[rev-vdW-DF2] alpha-cristobalite SiO₂ (101) surface carrying 4.9 × 10¹⁴ single silanols/cm², band of the Ru-N stretch of NH2 bonded to N and Ru (mixed with the skeletal bend at NH bonded to N and Ru; one mode per cell) at the reacting site after the step O-Ru(EtCp)* + N2H4 → O-Ru(NHNH2)* + EtCpH (earlier: Ru(EtCp)(dmpd) binds at O-H and loses dmpd as Hdmpd; dmpd = 2,4-dimethylpentadienyl), cell area 1.6 nm² (remark: not checked against measurements; the product may have lower forms; less sure, as it couples to atoms that were held): IR intensity per cell with the field normal to the surface = 2.4 km/mol